Computed values

r2SCAN on r2SCAN+rVV10 geometries predicts that an O atom (bonded to H and C) of intact adsorbed EtCOOH on Ge(100)-p(2×2) (clean, buckled dimers) (coverage 0.78 per nm²) has a Bader charge of O (ground state) of -1.22 e. rev-vdW-DF2 predicts that Ru(PhEt)(chd) adsorbed on Ru(10-15) precovered with 5.9 NH per nm² (1.69 nm² cell, PhEt: ethylbenzene, chd: 1,3-cyclohexadiene) (remark: a bond is so stretched that an adsorbate may be little more than its pieces; the layer rearranges into a higher form than its reference, and a lower one may exist; an adsorbate's ring lies on the surface, and has nearly left its metal; it may split as it lands; the search may have missed a lower arrangement of the layer) has a shortest bond from adsorbate Ru to surface Ru of 2.51 Å, a shortest bond from adsorbate C to surface Ru of 2.17 Å, a longest C-C bond length within the adsorbate of 1.54 Å, a Ru-H bond length within the adsorbate of 1.96 Å, a C-H bond length within the adsorbate of 1.15 Å and a Ru-C bond length within the adsorbate of 2.14 Å. harmonic transition-state theory on r2SCAN+rVV10//rev-vdW-DF2 predicts that C2(ads) → 2 C(ads) on CoAl(110) (Al/Co termination) (remark: the same calculation in rev-vdW-DF2 missed its lab check on barriers; the saddle has no imaginary mode on a rigid slab; the surface itself rearranges; the slab's lower magnetic state isn't used) has a log10 of the backward rate constant in s⁻¹ (300 °C, per site at unit coverages) of -3.5. HSE06 gives O-site N with added H close to the a-HfO2/a-InGa3Zn2O8 interface (2.3 Å into the amorphous InGa3Zn2O8 from interface 1) (remark: one site in one model; includes a wider rearrangement of the stack; its depth differs with its charge; the passivant doesn't stay bonded at the defect; not checked against measurements) a binding energy (positive if bound) relative to interstitial H 4.9 Å into the amorphous InGa3Zn2O8 (Fermi level at the VBM of amorphous InGa3Zn2O8) of -0.62 eV and a binding energy (positive if bound) relative to interstitial H 4.9 Å into the amorphous InGa3Zn2O8 (Fermi level at mid-gap of amorphous InGa3Zn2O8) of -0.52 eV. r²SCAN predicts that an Ir-for-Zn substitution in zinc-blende ZnS in #216 (remark: the spin is unsure) has a unpaired electrons (charge +2) of 1, a unpaired electrons (charge 0) of 3, a unpaired electrons (charge -1) of 2, a unpaired electrons (charge -2) of 1, a local moment on the Ir atom (charge +2, in its PAW sphere) of 0.53 μB and a local moment on the Ir atom (charge 0, in its PAW sphere) of 1.77 μB. ωB97M-V/C-PCM//B3LYP-D4 gives the aqueous cleavage of the Si-N bond of Si(OH)3-NHSi(OH)3 (a cluster model of silicon nitride) by H2F3⁻ (3 further explicit waters, etchant at 1 mol/L, associative path) (remark: this method missed its lab check; ωB97M-V's Si-N barriers are far below those from measured etch rates) a Gibbs energy barrier at 25 °C (largest rise from the reactants or any minimum reached first) of 40.6 kJ/mol and a log10 of the Eyring rate per bond in s⁻¹ (25 °C, 1 mol/L of etchant) of 5.7. r2SCAN with a full core hole gives an O atom (neighbours Zn at 1.87 Å (which has 4 O), Zn at 1.89 Å (4 O), Zn at 1.89 Å (4 O)) in indium zinc oxide (amorphous, 1 In per 5 Zn) (defect-free, quenched sample 1, rearranged to a lower form, 1 eV broadening, energy scale calibrated to ZnO's measured peak) (remark: not checked against measurements; a learned potential made the glass) a peak cross-section of the O K-edge absorption (1st of 4 peaks) of 0.88 Mb, a peak cross-section of the O K-edge absorption (2nd of 4 peaks) of 0.74 Mb, a peak cross-section of the O K-edge absorption (3rd of 4 peaks) of 0.45 Mb and a peak cross-section of the O K-edge absorption (4th of 4 peaks) of 0.51 Mb. r2SCAN+rVV10 predicts that a surface Ir atom (bonded to 9 Ir, and to 2 C of the adsorbate; 0.2 Å above the adsorbate-free surface's top heavy atom; one of 2 alike) beside reacted MgCp2 (split into C5H5Mg (on Ir) and C5H5 (on Ir)) on pristine Ir(111) (coverage 0.98 per nm²) (remark: other products may be lower) has a shortest bond length Ir-Ir of 2.71 Å, a longest bond length Ir-Ir of 2.82 Å, a shortest bond length Ir-C (to the adsorbate) of 2.19 Å and a longest bond length Ir-C (to the adsorbate) of 2.21 Å. rev-vdW-DF2 gives SiH2I adsorbed on Si-terminated NbSi2(10-12) precovered with 7.8 CH3 per nm² (1.53 nm² cell) (remark: the surface itself rearranges; an adsorbed state may be short-lived; may include a further rebuilding of the surface) a shortest bond from adsorbate Si to surface Nb of 2.59 Å, a shortest bond from adsorbate Si to surface Si of 2.80 Å, a shortest bond from adsorbate H to surface Nb of 1.91 Å, a longest Si-H bond length within the adsorbate of 1.59 Å and a Si-I bond length within the adsorbate of 2.57 Å. rev-vdW-DF2 with HSE06 band edges gives Er on Hf's site in 1T-HfS2 in P-3m1 (with the pure elements as reservoirs) (remark: the guest's 4f shell is frozen; not checked against measurements) a formation energy with Fermi level in mid gap of -0.07 eV and a most stable charge with Fermi level in mid gap of -1 e. LAK on r2SCAN geometries predicts that orthorhombic MgZnO2 (Pmc2₁) doped with Al at 3.12% of the Zn sites, i.e. 6.6×10²⁰ Al per cm³ (ordered alloy, periodic array of neutral dopants, at the undoped r2SCAN lattice, no spin-orbit coupling) (remark: not checked against measurements) has a shift on doping of the lowest level into which the valence band edge splits of -0.065 eV, a spectral weight of the lowest level into which the valence band edge splits of 30 %, a shift on doping of the second-lowest level into which the valence band edge splits of 0.038 eV and a spectral weight of the second-lowest level into which the valence band edge splits of 58 %. r²SCAN predicts that substitutional Ti on the Co site at the Σ3 (112)[1-10] symmetric tilt grain boundary in CoSi2 (fluorite structure) (substituting for Co 1.1 Å from the boundary plane, one solute atom per 1.04 nm²) (remark: not checked against measurements) has a segregation energy from its most stable form, off the lattice sites beside an empty Co site, in bulk CoSi2 (negative if bound) of -0.50 eV. r²SCAN gives a defect pair of a substitutional In impurity and an interstitial O atom in Si (silicon) (net spin 0 μB at charge +1 and 1 μB at charge 0) (remark: one charge would lose its carrier to a band; such values missed their lab check) a relaxation energy (charge +1, from the geometry of charge 0) of 0.10 eV, a Huang Rhys factor (charge +1, from the geometry of charge 0) of 7.7, an effective phonon energy (charge +1, along the +1/0 configuration coordinate) of 13 meV, a relaxation energy (charge 0, from the geometry of charge +1) of 0.22 eV, a Huang Rhys factor (charge 0, from the geometry of charge +1) of 12 and an effective phonon energy (charge 0, along the +1/0 configuration coordinate) of 17 meV. HSE06-D3(BJ)//r2SCAN+rVV10 gives the reaction Hf(acac)3* + F* + Hacac(g) → Hf(acac)4* + HF(g) at a top Hf atom (originally bonded to 6 F) on HfF4(-111) (1.78 nm² cell) (remark: not checked against measurements; a state may be metastable; crowded by its periodic images) a reaction energy of the ligand's uptake of 0.53 eV. r2SCAN+rVV10 predicts that a single Au adatom on Mo(110) with both in-plane lattice constants reduced by 1.5% (remark: not checked against measurements) has a hopping diffusion barrier in the easiest direction of 0.240 eV. r2SCAN+rVV10 predicts that the reaction O-W(NtBu)2(NMe2)* + NH3 → O-W(NtBu)(NH2)(NHtBu)(NMe2)* (addition across a double bond; following O-H* + W(NtBu)2(NMe2)2 → O-W(NtBu)2(NMe2)* + HNMe2; the grafted W is bonded to one O of the surface) on α-cristobalite SiO2(101) with 4.9 single silanols per nm² (1.63 nm² cell) has a length of the new H-N bond in the product of 1.02 Å and a length of the new W-N bond in the product of 2.21 Å.